DFT results

At the SCAN+rVV10 level, ordered Cd<sub>0.2</sub>Hg<sub>0.6</sub>Zn<sub>0.2</sub>Te (R3m) (remark: doubtful: the cell isn't fully relaxed) shows a calculated electronic band gap of 0.00 eV.

At the PBEsol level, TaRe (Pm-3m) shows an average volume per atom of 15.9 Å^3/atom.

According to r2SCAN, ordered TiNb<sub>0.5</sub>Ta<sub>1.5</sub>N<sub>3</sub> (R3) has an average volume per atom of 10.5 Å^3/atom.

According to MACE-MPA-0 (machine-learned potential), BaCu2B2 (I4/mmm) has an average volume per atom of 16.6 Å^3/atom.

According to SCAN, RaAuSF (P4/nmm) has a m<sub>e</sub>* of 0.27 mₑ.

According to PBEsol, AlB<sub>2</sub>P<sub>2</sub>As (Imm2) (at 5 GPa) (remark: without LO-TO splitting) has a highest phonon wavenumber at q = 0 (without LO–TO splitting) of 715 1/cm.

According to rVV10, ordered Ta<sub>0.5</sub>Nb<sub>0.5</sub>Mo<sub>4</sub> (Cmmm) has a D(E) averaged from about 0.4 eV below to about 0.4 eV above E<sub>F</sub> of 0.528 states/eV per atom.

According to LDA, Pt<sub>6</sub>AlGe (I-42m) has a D(E) averaged from about 0.2 eV below to about 0.2 eV above E<sub>F</sub> of 0.507 states/eV per atom.